{"formula": "Ba4NiAgO8", "sg": "#65", "case": "uniaxial [100] strain of +2%", "xc": "hybrid DFT (HSE06)", "largest spin moment on one atom [μB]": 0.141}
{"formula": "VMo2TaSe8", "sg": "#156", "case": "uniaxial [11-20] strain of -0.75%", "xc": "hybrid DFT (HSE06)", "largest spin moment on one atom [μB]": 1.295}
{"formula": "A-type cerium sesquioxide", "case": "-4.5% (11-20) biaxial strain, out-of-plane dimension fixed", "xc": "hybrid DFT (HSE06)", "largest spin moment on one atom [μB]": 0.968}
{"formula": "Ag2CuF4", "sg": "#64", "case": "(001) in-plane biaxial strain of +1%", "xc": "SCAN", "largest spin moment on one atom [μB]": 0.742}
{"formula": "Y5Mn3Sb8", "sg": "#166", "xc": "hybrid DFT (HSE06)", "largest spin moment on one atom [μB]": 4.354}
{"formula": "Rb2UBr6", "sg": "#225", "xc": "PBEsol+U", "largest spin moment on one atom [μB]": 2.119}
{"formula": "TaNi3", "sg": "Pm-3m", "case": "on the lattice of TaRh3", "xc": "DFT (PBEsol)", "largest spin moment on one atom [μB]": 0.169}
{"formula": "Mg2MnPN4", "sg": "#42", "xc": "hybrid DFT (HSE06)", "largest spin moment on one atom [μB]": 3.587}
{"formula": "BaPbUCoO6", "sg": "#119", "xc": "PBEsol+SOC", "largest spin moment on one atom [μB]": 0.801, "largest orbital moment on one atom, in size [μB]": 0.642}
{"formula": "GdNaS2", "sg": "#166", "xc": "MS1", "largest spin moment on one atom [μB]": 6.837}
{"formula": "ZnCoS2", "sg": "#115", "xc": "vdW-DF2", "largest spin moment on one atom [μB]": 2.019}
{"formula": "V2MoSe6", "sg": "#187", "xc": "TASK", "largest spin moment on one atom [μB]": 1.306}
{"formula": "magnesioferrite (magnesium ferrite)", "xc": "MGGAC", "remark": "not the ground state", "largest spin moment on one atom [μB]": 4.224, "measured": "ordered moment = 3.89 μB (spinel, for Fe, Fe3+ on tetrahedral A site, 14 mol% Mg on A sites, neutron diffraction)"}
{"formula": "HfZrMn4", "sg": "#216", "case": "↑↑↓↓ spin order", "xc": "hybrid DFT (HSE06)", "remark": "doubtful", "largest spin moment on one atom [μB]": 3.238}
{"formula": "K2Mn2STeSe", "sg": "#8", "xc": "hybrid DFT (HSE06)", "largest spin moment on one atom [μB]": 4.465}
{"formula": "GdAgOSe", "sg": "#129", "case": "(001) in-plane biaxial strain of +4.5%", "xc": "DFT (r2SCAN)", "largest spin moment on one atom [μB]": 6.754, "energy relative to the unstrained cell [meV/atom]": 33.29, "mean in-plane stress, positive in tension [GPa]": 5.914}
{"formula": "Ru2Ir9Co", "sg": "#123", "xc": "DFT (PBEsol)", "remark": "doubtful", "largest spin moment on one atom [μB]": 0.593}
{"formula": "LiFeSe2", "sg": "#186", "xc": "DFT (r2SCAN)", "largest spin moment on one atom [μB]": 1.164}
{"formula": "Cd2CrAl3O8", "sg": "#166", "xc": "PBEsol0", "largest spin moment on one atom [μB]": 2.900}
{"formula": "Ti3CoS6", "sg": "R3", "case": "R3 order with 45% unlike pairs", "xc": "hybrid DFT (HSE06)", "remark": "doubtful", "largest spin moment on one atom [μB]": 2.400}
{"formula": "Co2PdSiO4", "sg": "#42", "case": "(001) in-plane biaxial strain of +3%", "xc": "r²SCANh", "largest spin moment on one atom [μB]": 2.625}
{"formula": "Y3CoGaS7", "sg": "#173", "case": "ferromagnetic order", "xc": "SOGGA", "largest spin moment on one atom [μB]": 1.557}
{"formula": "CsMnVF6", "sg": "#149", "xc": "hybrid DFT (HSE06)", "largest spin moment on one atom [μB]": 4.645}
{"formula": "NiB2O4", "sg": "C2/c", "case": "spins up-up-down-down", "xc": "DFT (r2SCAN)", "largest spin moment on one atom [μB]": 1.693, "energy relative to the parallel start [meV per Ni atom]": 0.328}